Simulation summary

We ran DFT-r2SCAN on an In atom (bonded to 5 O; 3.94 Å from the defect) at an O vacancy holding one H (charge -1; as H on metal; the missing O was bonded to 2 In, 1 Ga and 1 Zn; nearest metals In at 1.3 Å, In at 2.1 Å, Ga at 2.3 Å, Zn at 2.7 Å and Ga at 3.4 Å) in a-InGaZnO4 obtained at a quenching rate of 3 K ps⁻¹ (remark: such values missed their lab check, which had only other elements; a learned potential made the glass; metals trap two of the electrons, and in HSE06 such forms are almost never as stable as charge +1) and found that its quadrupole coupling C_Q of ¹¹⁵In is 168 MHz and its field-gradient asymmetry η is 0.80. We ran HSE06-D3(BJ)//r2SCAN+rVV10 on the reaction O-H* + Hf(NMe2)4 → O-Hf(NMe2)3* + HNMe2 (Hf(NMe2)4 = tetrakis(dimethylamido)hafnium) at a full inhibitor layer of pivalic acid (bound by tBuCOOH + OH* → C5H9O2* + H2O; 3.3 per nm²) on a-HfO2 with a surface OH coverage of 6.7 per nm² (A = 1.19 nm² per cell) (remark: not checked against measurements; a surface atom is drawn up, over an unknown barrier; one patch of a glass that a learned potential made) and found that its reaction energy (from the separated reactants to the adsorbed products) is 0.96 eV and its reaction energy (from the separated reactants to the separated products) is 0.97 eV. We ran r2SCAN+rVV10 on the reaction O-H* + Ru(cymene)(chd) → O-Ru(cymene)(chd·H)* (Ru(cymene)(chd) = (1,3-cyclohexadiene)(p-cymene)ruthenium) at a full inhibitor layer of bis(dimethylamino)dimethylsilane (bound by SiMe2(NMe2)2 + H* → SiC4H12N* + C2H7N; 2.1 per nm²) on a-SiO2 with a surface OH coverage of 4.1 per nm² (A = 1.45 nm² per cell) (remark: an unconfirmed saddle; one patch of a glass that a learned potential made; the slab has a lower form) and found that its reacting H-C distance at the transition state is 1.11 Å, its reacting Ru-O distance at the transition state is 3.14 Å, its reacting O-H distance at the transition state is 2.18 Å and its reacting Ru-C distance at the transition state is 2.75 Å. When CH2C(C)CH* dissociation into CH2CC* and CH* on Ru(10-11) is calculated with r2SCAN+rVV10//rev-vdW-DF2 (remark: not checked against measurements), the reaction energy (each species adsorbed separately) is -0.95 eV. When CH2C(O)CHC* dissociation to CHC(O)CHC* + H* at the (110) surface of molybdenum is calculated with RPBE//rev-vdW-DF2 (remark: not checked against measurements), the reaction energy (each species adsorbed separately) is 0.08 eV. We ran DFT-r2SCAN on missing O atom near the interface of amorphous Al2O3 with amorphous SiO2 (distance to interface 2 = 5.4 Å, in a-Al2O3, Al coordination number 2) (remark: one site in one model; shallow levels aren't counted; a nearby site is lower; a lower state of another sort isn't counted; includes a wider rearrangement of the stack; a lower structure may be missing) and found that its stable charge with the Fermi level at the VBM of amorphous Al2O3 is 2 e and its stable charge with the Fermi level at the CBM of amorphous Al2O3 is 0.00 e.